DD-PBE0 on HSE06 geometries predicts that the Ge_Zr-C_O associate in baddeleyite (zirconia) (charge -1, spin 1/2, on the O site with 4 Zr at a mean 2.21 Å, about C1 symmetry, nucleus: Zr with 6 O at 2.05 to 2.30 Å and 1 C at 2.37 Å, 2.37 Å from the atom with the most spin) (remark: this charge is never the stable one; the isotropic part lacks core polarization) has an axial ⁹¹Zr hyperfine coupling b (A∥ = a + 2b) of -12.5 MHz.